Calculated properties

Cr_Ge at a Lomer edge dislocation in cubic Ge [Fd-3m, No. 227] (Burgers vector 1/2⟨110⟩, line along ⟨110⟩, glide plane (001), core structure: 5/7 ring, one defect per 16.1 Å of line) was studied in HSE06 on r2SCAN geometries (remark: the same calculation in r2SCAN missed its lab check in Si; an electronic state is unsure; the crystal between the cell's cores is strongly sheared), where its binding energy to the dislocation (positive if they attract, Fermi level 0.05 eV above the valence band) equals 0.77 eV and its binding energy to the dislocation (positive if they attract, Fermi level 0.14 eV above the valence band) equals 0.95 eV.
Co substituting for Si at the 30° Shockley partial in cubic Si [Fd-3m, No. 227] (Burgers vector 1/6⟨112⟩, line along ⟨110⟩, glide plane (111), core structure: glide set, with its core atoms paired along the line, one defect per 15.4 Å of line) was studied in r2SCAN (remark: this method missed its lab check; for the charge and state that HSE06 prefers), where its binding energy to the dislocation (positive if they attract, charge -1) equals 0.68 eV and its binding energy to the dislocation (positive if they attract, charge 0) equals 0.57 eV.
Within HSE06 on r2SCAN geometries, sodium interstitial at the 90-degree Si-core basal-plane Shockley partial in hexagonal SiC [P63mc, No. 186] (4H polytype, Burgers vector 1/3⟨1-100⟩, line along ⟨11-20⟩, glide plane (0001), core structure: glide set, with the single-period reconstruction, one defect per 12.3 Å of line) (remark: the same calculation in r2SCAN missed its lab check in Si; the clean core has a lower form, which was corrected for) is found to have a binding energy to the dislocation (positive if they attract, Fermi level 0.76 eV above the valence band) of 1.89 eV and a binding energy to the dislocation (positive if they attract, Fermi level 2.61 eV above the valence band) of 1.97 eV.
Within r2SCAN, interstitial H at the perfect screw dislocation in cubic InP [F-43m, No. 216] (Burgers vector 1/2⟨110⟩, line along ⟨110⟩, core structure: glide set, reconstructed with a double period, one defect per 16.7 Å of line) (remark: this method missed its lab check in Si) is found to have a binding energy to the dislocation (positive if they attract, charge +1) of 1.03 eV and a binding energy to the dislocation (positive if they attract, charge -1) of 1.51 eV.